Simulation summary

When BiO6Pt2 (No. 162) is calculated with DFT-r2SCAN, the magnitude of CQ(O) is 8.88 MHz and the highest nuclear quadrupole resonance frequency of oxygen is 2.66 MHz. We ran r2SCAN+rVV10 on Se6Y5 (No. 12) and found that its mean Y Bader volume is 15.6 Å^3 and its mean Se Bader volume is 33.4 Å^3. When Cu3EuPd2 (No. 191) is calculated with DFT-r2SCAN, the maximum ρλ over the transport axes is 14.6 ×10⁻¹⁶ Ω m² and the transport spin polarization is -33 %. We ran DFT-r2SCAN on AsBa2Ge3Ru4 (No. 38) and found that its ħω_p is 2.87 eV, its Fermi velocity vF (rms) is 3.53 ×10⁵ m/s, its figure of merit ρ0λ is 22.4 ×10⁻¹⁶ Ω m², its lowest Drude plasma frequency is 2.45 eV, its ωp,max is 3.40 eV and its ρλ product along the best axis is 15.8 ×10⁻¹⁶ Ω m².